Q: What does r2SCAN+rVV10 give for AlN(0001) with OH on three of every four top Al atoms and H₂O on the fourth, with adsorbed MoO₂Cl₂ (undissociated, 1.00 molecules/nm²) (remark: the slab has an unscreened polarization field; the surface is metastable, as it has a lower form)?
A: The shortest bond from adsorbate Mo to surface O is 2.17 Å, the shortest hydrogen bond (O-H···O, from the surface's H to the acceptor) is 1.75 Å, the largest change in Mo-Cl bond length on adsorption is 0.074 Å and the largest change in Mo-O bond length on adsorption is 0.038 Å.